compound, symmetry, case, theory, remark, relative energy E_rel (reference: Pm ordering) [meV atom⁻¹]
GaIn3P3As, Imm2, Imm2 order with 42% unlike pairs, PBEsol, doubtful: it includes the strain energy of another functional's geometry, 0.308